Compound & System & Theory & Remark & Molecular adsorption energy (negative if bound) [eV] \\
\hline
amorphous SiO$_{2}$ surface bearing 4.1 OH groups per nm² & tetrakis(ethylmethylamido)hafnium adsorbed on a full inhibitor layer of (dimethylamino)trimethylsilane (bound by SiMe3(NMe2) + H* → SiC3H9* + C2H7N; 2.8 per nm²), less one molecule per cell,, 1.45 nm² supercell & HSE06-D3(BJ)//r²SCAN+rVV10 & not checked against measurements; one patch of a glass that a learned potential made; the slab has a lower form & -0.92 \\
amorphous Si3N4 with 4.3 NH2 and 4.3 NH per nm² & MoCl5 adsorbed on a full inhibitor layer of pivalic acid (bound by tBuCOOH + NH2* → C5H9O2* + NH3; 3.4 per nm²), 1.16 nm² cell & optB88-vdW//r²SCAN+rVV10 & not checked against measurements; one patch of a glass that a learned potential made; the slab has a lower form & -0.70 \\
bare W(110) slab & MoCl5 adsorbed on a full inhibitor layer of bis(dimethylamino)dimethylsilane (bound by SiMe2(NMe2)2 → SiC4H12N* + C2H6N*; 1.3 per nm²), 1.48 nm² supercell & r²SCAN+rVV10 & not checked against measurements; the adsorbed precursor is ionized, so this holds only at about one per cell & -2.11 \\